{"compound": "Pt3TeS2Se3", "space_group": "Cm", "method": "r2SCAN+D3(BJ)", "electronic density of states near the Fermi level (within about 0.2 eV) [states/eV per atom]": 0.101}
{"compound": "Co2AgAl", "space_group": "P3m1", "method": "rMS-RPBEl", "electronic density of states near the Fermi level (within about 0.2 eV) [states/eV per atom]": 0.578, "mean Fermi velocity ⟨v_F⟩ [10⁵ m/s]": 3.464, "degree of spin polarisation around E_F [%]": -41.92, "highest spin magnetic moment among all atomic sites [μB]": 1.937}